Calculated properties

r2SCAN predicts that SrNi$_2$P$_4$ in Fddd has a bulk modulus B$_0$ of 110 GPa. r2SCAN predicts that V$_2$SnC MAX phase has a bulk modulus B$_0$ of 139 GPa. r2SCAN predicts that VMn$_2$NiP$_2$ in Pmc2$_1$ has a bulk modulus B$_0$ of 118 GPa. r2SCAN gives Cd$_4$SiS$_6$ in Cc a bulk modulus B$_0$ of 42 GPa.